Calculated properties

r²SCAN on r²SCAN+rVV10 geometries run on clean TiN(100), B atom (bonded to 3 C, and to N of the surface) of intact adsorbed BMe3, coverage 0.86 × 10¹⁴ cm⁻² finished: Bader charge of B (ground state) = 1.96 e
optB88-vdW on rev-vdW-DF2 geometries run on clean GaN(10-10) surface, ordered monolayer of the carboxylic acid C13H10O2 (R-COOH → RCOO* + H*, R = biphenyl-4-yl, H* on a surface anion), coverage 3.04 molecules nm⁻², 1 per surface cell (remark: not checked against measurements) finished: reaction energy per molecule (from the uncoated surface and the gas, negative if favourable) = -4.48 eV
LAK on r²SCAN geometries run on amorphous oxide of In and Ga in the atomic ratio 2:1, O atom (bonded to 2 In and 1 Ga; 2.72 Å from the defect) at an O vacancy holding one H (charge +1; as H on metal; the missing O was bonded to 2 In and 2 Ga; nearest metals In at 1.9 Å, Ga at 2.0 Å, In at 2.1 Å, Ga at 2.9 Å and Ga at 3.6 Å) (remark: such values missed their lab check; a learned potential made the glass; includes a lasting rearrangement of the glass) finished: quadrupole coupling C_Q of ¹⁷O = 4.53 MHz
RPBE run on Al diffusion along the coincidence interface of Ru(0001) with Ta-terminated WC-type TaN(0001), matched at 16:13 surface cells, rotated by 13.9°, TaN strained by 2.2% and 2.2% (remark: the same calculation in r2SCAN missed its lab check; an idealized interface) finished: migration barrier of the pair of substitutional Al and a vacancy on Ru sites (along [2-1-10]) = 2.19 eV, migration barrier of the pair of substitutional Al and a vacancy on Ru sites (along [01-10]) = 2.19 eV
DFT-r2SCAN run on 4H-carborundum, complex formed by a titanium dopant on a silicon site and a carbon monovacancy, most stable geometry for each charge state (remark: not checked against measurements) finished: lowest principal value of the elastic dipole (positive if it expands the crystal) (charge +1, Fermi level at the valence band top) = -2.0 eV, middle principal value of the elastic dipole (positive if it expands the crystal) (charge +1, Fermi level at the valence band top) = -0.8 eV, highest principal value of the elastic dipole (positive if it expands the crystal) (charge +1, Fermi level at the valence band top) = 7.7 eV
LAK ΔSCF on r²SCAN geometries run on amorphous In-Ga-Zn-O (In:Ga:Zn = 1:4:1), O atom (neighbours Ga at 1.86 Å (which has 5 O), Ga at 1.86 Å (3 O); 3.15 Å from the defect) at an O vacancy (charge 0; the missing O was bonded to 3 Ga; nearest metals Ga at 1.5 Å, Ga at 1.7 Å, Ga at 2.5 Å, Ga at 3.3 Å and Ga at 3.5 Å) (remark: not checked against measurements; a learned potential made the glass) finished: core-level O 1s binding-energy shift (relative to its element's mean in the defect-free film) = -0.59 eV
HSE06 on r²SCAN geometries run on amorphous oxide of Ga and Zn in the atomic ratio 2:1, O atom (bonded to 2 Ga and 1 Zn at 1.85 to 1.99 Å), no defects, quench #5 (remark: such values missed their lab check; a learned potential made the glass) finished: quadrupole coupling C_Q of ¹⁷O = 5.97 MHz
RPBE//rev-vdW-DF2 run on Cu(hfac)(cod) adsorbed on Al-terminated θ-CuAl2(001) precovered with 3.8 CH3 per nm², 1.83 nm² cell, cod: 1,5-cyclooctadiene, hfac: hexafluoroacetylacetonate (remark: the same calculation in rev-vdW-DF2 missed its lab check on clean surfaces; the surface itself rearranges; a bond is so stretched that an adsorbate may be little more than its pieces; an adsorbed state may be short-lived; it may split as it lands; the search may have missed a lower arrangement of the layer) finished: adsorption energy (negative if bound) = -0.28 eV